DFT results

Formula & Symmetry & System & Theory & Result \\
\hline
tetragonal Sc2CoAl8 & P4/mmm, tetragonal & titanium substitutional on scandium, 1 in 8 & GGA-PBEsol & density of states within about 0.4 eV of the Fermi energy 0.342 states/eV per atom \\
monoclinic neptunium disilicide & C2/c, monoclinic & zirconium substitutional on neptunium, 1 in 8 & GGA-PBEsol & density of states within about 0.4 eV of the Fermi energy 1.628 states/eV per atom; spin polarization around the Fermi energy 9.29 %; total magnetization of the cell 3.783 μB; maximum local spin moment 3.295 μB \\
NiAs-type PtSn & P6_3/mmc, hexagonal & gold substitutional on tin, 1 in 16 & WC & density of states within about 0.4 eV of the Fermi energy 0.365 states/eV per atom \\
hexagonal SrAu3Ag2 & P6/mmm, hexagonal & - & r²SCAN & density of states within about 0.4 eV of the Fermi energy 0.372 states/eV per atom \\
tetragonal TaCu2Al & P4mm, tetragonal & neutral tantalum-on-aluminum antisite defect, 32-atom cell & HSE & density of states within about 0.4 eV of the Fermi energy 0.312 states/eV per atom \\
monoclinic SbTe5 & P2/m, monoclinic & indium substitutional on antimony, 1 in 4 & r²SCAN & density of states within about 0.4 eV of the Fermi energy 0.404 states/eV per atom \\
orthorhombic CaCuO2 & Cmmm, orthorhombic & - & HSE & density of states within about 0.4 eV of the Fermi energy 0.144 states/eV per atom \\
rhombohedral CaC6 & R-3m, rhombohedral & zirconium substitutional on calcium, 1 in 8 & GGA-PBEsol & density of states within about 0.4 eV of the Fermi energy 0.187 states/eV per atom \\